Computed values

Mg₆Te₅Se (P31m) by r2SCAN+D3(BJ) => energy relative to the composition-weighted average of MgTe and MgSe in their P63mc forms 6.278 meV atom⁻¹